rev-vdW-DF2 + harmonic transition-state theory gives Cl diffusion into the Si-terminated NbSi2(10-12) surface (1.0 Cl atoms/nm², from its most stable site on the surface to that up to 2.15 Å deep) (remark: not checked against measurements; a host atom moved far off its site; a lower route may have been missed; rough, as the saddle is mainly a motion of other atoms) a log10 of the rate constant in s⁻¹ (200 °C) of -58.8, a log10 of the rate constant in s⁻¹ (300 °C) of -46.4 and a log10 of the rate constant in s⁻¹ (400 °C) of -37.6.

optB88-vdW//rev-vdW-DF2 gives SiCl3OH* → SiCl3* + OH* on silicon-terminated tetragonal WSi2(112) with 12.9 preadsorbed O/nm² (1.24 nm² cell) (remark: not checked against measurements; the surface itself rearranges; it may split as it lands; the layer rearranges into a higher form than its reference, and a lower one may exist; may include a further rebuilding of the surface) a reaction energy (each species adsorbed separately) of -0.26 eV.

DFT-r2SCAN predicts that BP in F-43m (in tension along [100], other stresses relaxed) (remark: past the first instability in r2SCAN) has a volume change (at 30% tensile strain) of 29.0 %, a volume change (at 32.5% tensile strain) of 31.6 %, a volume change (at 35% tensile strain) of 33.8 %, a volume change (at 37.5% tensile strain) of 36.3 % and a volume change (at 40% tensile strain) of 37.5 %.

DFT-HSE06 gives Te_S in free-standing monolayer Janus 2H-WSSe (remark: not checked against measurements) a formation energy when neutral (from solid Te and α-S) of 1.11 eV.

RPBE//rev-vdW-DF2 gives the surface reaction CHC(CF3)O* + O* ⟶ CC(CF3)O* + OH* on the Rh(100) slab an activation barrier from the separately adsorbed reactants of 0.86 eV.

RPBE//rev-vdW-DF2 gives the reaction CH3NC(CH3)(O)NCH3* → Me-amd* + O* on Co(0001) (Me-amd: N,N'-dimethylacetamidinate) (remark: not checked against measurements) a reaction energy (each species adsorbed separately) of -1.47 eV.

LAK on r²SCAN geometries predicts that an O atom (bonded to 3 In; 2.18 Å from the defect) at an O vacancy (charge +2; the missing O was bonded to 2 In, 1 Ga and 1 Zn; nearest metals In at 2.1 Å, Ga at 2.2 Å, In at 2.3 Å, Zn at 2.6 Å and In at 3.2 Å) in a-In–Ga–Zn–O with cation ratio In:Ga:Zn = 2:3:1 (remark: such values missed their lab check; a learned potential made the glass) has a quadrupole coupling C_Q of ¹⁷O of 5.92 MHz.

DFT-r2SCAN gives Na_i at the 30° Te-core Shockley partial in cadmium telluride (CdTe) in F-43m (Burgers vector 1/6⟨112⟩, line along ⟨110⟩, glide plane (111), lowest core structure found, one defect per 18.5 Å of line) a distance from Na to its nearest atom (at the core, charge +1) of 3.09 Å, a Löwdin charge of Na (at the core, charge +1) of 0.60 e, a distance of its best site from the core's centre (charge +1) of 3.1 Å and an excess Voronoi volume of its best site in the clean core (charge +1) of 1.4 %.

DFT-r2SCAN gives a Ge–H defect pair (Ge_Al–H_i) in aluminum nitride (AlN) (charge 0, Cs symmetry, atom: the defect's H, with 1 Ge and 2 Al as neighbours) an on-site force constant (stiffest axis, with all other atoms held) of 10.8 eV/Å², an on-site force constant (middle axis, with all other atoms held) of 9.39 eV/Å², an on-site force constant (softest axis, with all other atoms held) of 6.71 eV/Å² and a harmonic zero-point energy with H less that with D of 84 meV.

RPBE on r²SCAN geometries gives Ge migration by the vacancy mechanism in RuSi in Pm-3m (on Si's site, paired with a vacancy of Si) (remark: the same calculation in r2SCAN missed its lab check) an activation energy of diffusion at a fixed vacancy concentration of 1.71 eV.

RPBE//r²SCAN+rVV10 predicts that the etch step (*O)3SiF + HF(g) + NH3(g) → (*O)2SiF2 + *OH + NH3(g) (HF breaking the Si-O back bond, with NH3 as the proton's relay) on α-quartz SiO2 (10-10) slab, vicinal silanol coverage 7.6 nm⁻² (1.31 nm² cell) (remark: not checked against measurements; a better way to the gas may need less; the reference surface relaxed to a lower form) has a desorption energy of the gaseous product of 0.01 eV.

LAK on r²SCAN geometries predicts that an O atom (bonded to 2 Ga and 2 Zn; 2.90 Å from the defect) at an O vacancy holding one H (charge -1; as H on metal; the missing O was bonded to 2 Ga and 1 Zn; nearest metals Ga at 1.4 Å, Zn at 1.8 Å, Ga at 2.2 Å, Ga at 3.1 Å and Ga at 3.2 Å) in amorphous gallium-zinc oxide (2:1 Ga:Zn) (remark: such values missed their lab check; a learned potential made the glass; metals trap two of the electrons) has a quadrupole coupling C_Q of ¹⁷O of -4.47 MHz.

r²SCAN+rVV10 predicts that H-covered GaAs(110) at a coverage of 13.3 H atoms/nm², starting from the clean surface (1.35 nm² cell) (remark: a rebuilt layer, which a real surface needn't reach; this method missed its lab check on level shifts) has a highest occupied level of the slab's upper half (relative to vacuum) of -4.66 eV and a lowest unoccupied level of the slab's upper half (relative to vacuum) of -2.90 eV.

r²SCAN+rVV10 predicts that a C atom (bonded to 3 H and C; one of 8 alike) of intact adsorbed Ti(OiPr)4 on hydroxylated monoclinic HfO2(-111) surface (2.3 terminal OH/nm², 2.3 bridging OH/nm²) (coverage 0.57 per nm²) has a bond length C-H of 1.09 Å, a bond length C-C of 1.52 Å and a height above the adsorbate-free surface's top heavy atom of 2.7 Å.

DFT-r2SCAN predicts that Mg on Ta's site in TaB2 in P6/mmm has a Bader charge of Mg of 1.70 e, a magnetic moment of Mg of 0 μB, a relaxation volume of -0.4 Å³, a shortest Mg-B distance of 2.42 Å and a shortest Mg-Ta distance of 3.09 Å.

DD-PBE0 on HSE06 geometries gives an As–F defect pair (As_N–F_i) in gallium nitride (GaN) (charge 0, spin 1/2, about Cs symmetry, nucleus: N with 4 Ga at 1.92 to 1.98 Å, 3.17 Å from the atom with the most spin) (remark: this charge is never the stable one) an isotropic ¹⁴N hyperfine coupling a of 15.4 MHz, an axial ¹⁴N hyperfine coupling b (A∥ = a + 2b) of 5.30 MHz, a quadrupole coupling eQVzz/h of ¹⁴N of 0.47 MHz and a net spin on the atom (in its Voronoi cell) of 0.101 electrons.

r²SCAN on HSE06 geometries predicts that a Ti–C defect pair (Ti_Si–C_i) in 4H-SiC (4H polytype, charge +1, spin 1/2, on the quasi-cubic site of Si, about Cs symmetry, nucleus: Ti with 6 C at 1.98 to 2.59 Å, part of the defect, 2.31 Å from the atom with the most spin) (remark: transition-metal guests' couplings missed their lab check; this charge is never the stable one; much of the isotropic part may be the PAW potential's error; the orbital term is left out, and may be large; in a test radical the isotropic part was over 25% off the all-electron value) has an isotropic ⁴⁷Ti hyperfine coupling a of 11.2 MHz.

DD-r²SCAN predicts that Sb at the Ga position (Sb_Ga) in CuAu-I ordered In0.5Ga0.5As in P-4m2 (net spin 0 μB at charge +2 and 1 μB at charge +1) (remark: such values missed their lab check) has a vertical photoionization energy (electron release from charge +1) of 0.39 eV, a vertical emission energy if radiative (hole capture at charge +1) of 0.26 eV and a vertical photoionization energy (hole release from charge +2) of 0.64 eV.

r²SCAN+rVV10 predicts that the etch step (*N)2(*NH)Si(OH) + HF(g) + NH3(g) → (*N)(*NH)SiF(OH) + *NH + NH3(g) (HF breaking the Si-N back bond (to *N), with NH3 as the proton's relay) on β-phase Si3N4 (0001) surface functionalized with OH at 6.0 groups/nm² and NH at 6.0 groups/nm² (1.50 nm² cell) (remark: this method missed its lab check on barriers; a higher saddle may lie on the way; a proton is already shared or passed in the adsorbed state; the saddle covers only a later part of the step; the surface is metastable, as it has a lower form) has an activation barrier (from the adsorbed state) of 1.47 eV and an overall barrier (largest rise from any state to a later one, desorption included) of 1.47 eV.

r²SCAN+rVV10 gives Cd at the In position (Cd_In) in indium antimonide (InSb) a Bader charge of the Cd atom (defect charge -1) of 0.32 e.

DFT-HSE06 predicts that Cu at the Zr position (Cu_Zr) in baddeleyite (ZrO2) (net spin 1 μB at charge 0 and 0 μB at charge -1) (remark: the spin is unsure; a lower electronic state was found; the host also self-traps holes; from an extrapolated curve; such barriers missed their lab check, and real ones can be far lower) has a classical capture barrier from the configuration-coordinate curves (hole capture at charge -1) of 0.01 eV and a Marcus capture barrier (hole capture at charge -1) of 0.02 eV.

DFT-r2SCAN gives an O vacancy holding one H (charge 0; as H on metal; the missing O was bonded to 2 Ga and 1 Zn; nearest metals Zn at 1.8 Å, Ga at 2.0 Å, Ga at 2.8 Å, Ga at 3.7 Å and Ga at 4.0 Å) in low-density a-InGaZnO4 (ρ = 5.24 g/cm³) (remark: not checked against measurements; a learned potential made the glass; this form is never the stable one in HSE06) a standard deviation of the whole ESR pattern from In, Ga and H hyperfine splittings of 664.3 mT, a standard deviation of the whole ESR pattern from In, Ga and H hyperfine splittings (without the nucleus that adds most) of 15.5 mT and a participation ratio of the spin (as a share of a cell of about 170 atoms) of 0.023.

G0W0@ωB97X-D3(BJ)//ωB97X-D3(BJ) gives gaseous GeH3(vinyl) (name: vinylgermane) a binding energy of occupied level 1 (counted from the highest, with levels of like energy grouped) of 10.4 eV, a binding energy of occupied level 2 (counted from the highest, with levels of like energy grouped) of 11.3 eV, a binding energy of occupied level 3 (counted from the highest, with levels of like energy grouped) of 12.4 eV, a binding energy of occupied level 4 (counted from the highest, with levels of like energy grouped) of 14.3 eV, a binding energy of occupied level 5 (counted from the highest, with levels of like energy grouped) of 15.8 eV and a binding energy of occupied level 6 (counted from the highest, with levels of like energy grouped) of 18.1 eV.

optB88-vdW//rev-vdW-DF2 predicts that the reaction Al(acac)Cl* → Al(acac)* + Cl* on Al/Cu-terminated η2-CuAl(001) (axes b < c < a) (acac: acetylacetonate) (remark: this method puts whole depositions too far uphill) has a reaction energy (each species adsorbed separately) of 0.53 eV.